compound & space group & case & method & remark & result \\
\hline
Ni2SiO4 & Fd-3m & -1.5% uniaxial strain along [111] & HSE06 & doubtful: two programs disagree under PBEsol & theoretical VBM–CBM gap 4.55 eV \\
Ag1 Nb2 & P4/nmm & - & SevenNet-l3i5 (machine-learned potential) & - & G$_H$ 34.62 GPa; VRH Young's modulus 95.43 GPa; C11 152.3 GPa; C12 124.8 GPa; C13 109.5 GPa; C33 184.3 GPa \\
Al1 Au3 & Immm & - & HSE06 & - & theoretical VBM–CBM gap 0.00 eV \\
Cd2 Se7 Zn5 & R3m & - & PBEsol & - & formation energy per atom -0.62 eV/atom \\
C$_8$H$_4$N$_2$S$_2$ & P2$_1$/c & under 4 GPa pressure & r2SCAN+D3(BJ) & doubtful & conduction-band effective mass 3.54 mₑ \\
W2RuCo2Si4 & P3m1 & - & PBEsol & - & C33 369.7 GPa; C44 79.60 GPa; ν$_H$ 0.319; polycrystalline longitudinal sound velocity 6.093 km s⁻¹; v$_t$ (polycrystal) 3.141 km s⁻¹; Debye temperature from elastic constants 431.5 K \\
Ta2MoOs & Fm-3m & - & PBEsol & - & electronic DOS in a window of about ±0.2 eV centered on the Fermi energy 0.274 states/eV per atom; average v$_F$ 5.020 10⁵ m/s \\
Cr1 Pd8 & I4/mmm & (110)-layered antiferromagnetic order & PBEsol & - & volume per atom 14.3 Å^3/atom \\